crystal & space group & functional & result \\
\hline
W$_{4}$MoC$_{4}$ & #87 & PET-MAD-S 1.6 (machine-learned potential) & elastic stiffness constant C$_{44}$ 151.8 GPa; VRH Poisson's ratio 0.288; aggregate compressional wave velocity V$_{P}$ 6.252 km s⁻¹; isotropic aggregate V$_{S}$ 3.409 km s⁻¹; Debye temperature derived from elastic moduli 510.2 K \\
BeCdZn$_{2}$Te$_{4}$ & #115 & PET-OMat-S (machine-learned potential) & elastic stiffness constant C$_{44}$ 27.95 GPa; VRH Poisson's ratio 0.284; aggregate compressional wave velocity V$_{P}$ 3.657 km s⁻¹; isotropic aggregate V$_{S}$ 2.008 km s⁻¹; Debye temperature derived from elastic moduli 216.2 K \\
Cd$_{2}$HgSeTe$_{2}$ & #156 & Stillinger-Weber (force field) & elastic stiffness constant C$_{44}$ 18.31 GPa; VRH Poisson's ratio 0.307; aggregate compressional wave velocity V$_{P}$ 3.317 km s⁻¹; isotropic aggregate V$_{S}$ 1.752 km s⁻¹; Debye temperature derived from elastic moduli 184.1 K \\
CoNiGe$_{4}$ & #166 & MACE-MPA-0 (machine-learned potential) & elastic stiffness constant C$_{44}$ 43.80 GPa; VRH Poisson's ratio 0.352; aggregate compressional wave velocity V$_{P}$ 4.954 km s⁻¹; isotropic aggregate V$_{S}$ 2.370 km s⁻¹; Debye temperature derived from elastic moduli 318.0 K \\
CsRbZn$_{2}$Bi$_{2}$ & #164 & PET-OMat-S (machine-learned potential) & elastic stiffness constant C$_{44}$ 7.33 GPa; VRH Poisson's ratio 0.228; aggregate compressional wave velocity V$_{P}$ 2.531 km s⁻¹; isotropic aggregate V$_{S}$ 1.502 km s⁻¹; Debye temperature derived from elastic moduli 145.1 K \\
KNaHgTe2 & I-4m2 & vdW-DF3-opt1 & elastic stiffness constant C$_{44}$ 2.75 GPa; VRH Poisson's ratio 0.361 \\
Ga5N2P2As & R3m & MACE-MPA-0 (machine-learned potential) & elastic stiffness constant C$_{44}$ 37.86 GPa; VRH Poisson's ratio 0.306; empirically estimated Vickers hardness 5.940 GPa; aggregate compressional wave velocity V$_{P}$ 5.401 km s⁻¹; isotropic aggregate V$_{S}$ 2.854 km s⁻¹; Debye temperature derived from elastic moduli 364.8 K \\
NaInSiO4 & I-4 & SevenNet-l3i5+D3(BJ) (machine-learned potential) & elastic stiffness constant C$_{44}$ 27.54 GPa; VRH Poisson's ratio 0.330; aggregate compressional wave velocity V$_{P}$ 4.494 km s⁻¹; isotropic aggregate V$_{S}$ 2.266 km s⁻¹; Debye temperature derived from elastic moduli 305.3 K \\
NaAgPtF$_{6}$ & #149 & PET-MAD-S 1.6+D3(BJ) (machine-learned potential) & elastic stiffness constant C$_{44}$ 9.29 GPa; VRH Poisson's ratio 0.362; aggregate compressional wave velocity V$_{P}$ 2.925 km s⁻¹; isotropic aggregate V$_{S}$ 1.359 km s⁻¹; Debye temperature derived from elastic moduli 186.1 K \\
Al$_{2}$NP & #156 & PET-OMat-S (machine-learned potential) & elastic stiffness constant C$_{44}$ 54.34 GPa; VRH Poisson's ratio 0.274; empirically estimated Vickers hardness 9.060 GPa; aggregate compressional wave velocity V$_{P}$ 8.462 km s⁻¹; isotropic aggregate V$_{S}$ 4.720 km s⁻¹; Debye temperature derived from elastic moduli 630.9 K \\
CdSc$_{2}$S$_{4}$ & #111 & PET-OMat-S (machine-learned potential) & elastic stiffness constant C$_{44}$ 12.28 GPa; VRH Poisson's ratio 0.330; aggregate compressional wave velocity V$_{P}$ 3.759 km s⁻¹; isotropic aggregate V$_{S}$ 1.892 km s⁻¹; Debye temperature derived from elastic moduli 210.1 K \\
HfTiN & #156 & PET-OMat-S (machine-learned potential) & elastic stiffness constant C$_{44}$ 52.02 GPa; VRH Poisson's ratio 0.292; aggregate compressional wave velocity V$_{P}$ 5.288 km s⁻¹; isotropic aggregate V$_{S}$ 2.867 km s⁻¹; Debye temperature derived from elastic moduli 394.4 K \\
BaMg$_{2}$AgZn & #107 & SevenNet-l3i5 (machine-learned potential) & elastic stiffness constant C$_{44}$ 17.06 GPa; VRH Poisson's ratio 0.331 \\
SrCo$_{2}$GeP & #107 & MACE-MPA-0 (machine-learned potential) & elastic stiffness constant C$_{44}$ 41.10 GPa; VRH Poisson's ratio 0.273; aggregate compressional wave velocity V$_{P}$ 4.541 km s⁻¹; isotropic aggregate V$_{S}$ 2.538 km s⁻¹; Debye temperature derived from elastic moduli 323.9 K \\
Ta3V2N5 & P-6m2 & SevenNet-0 (machine-learned potential) & elastic stiffness constant C$_{44}$ 24.46 GPa; VRH Poisson's ratio 0.377; aggregate compressional wave velocity V$_{P}$ 5.718 km s⁻¹; isotropic aggregate V$_{S}$ 2.538 km s⁻¹; Debye temperature derived from elastic moduli 393.1 K \\
LuY2Cu & P4/mmm & SevenNet-0 (machine-learned potential) & elastic stiffness constant C$_{44}$ 11.26 GPa; VRH Poisson's ratio 0.392; aggregate compressional wave velocity V$_{P}$ 3.332 km s⁻¹; isotropic aggregate V$_{S}$ 1.405 km s⁻¹; Debye temperature derived from elastic moduli 158.6 K \\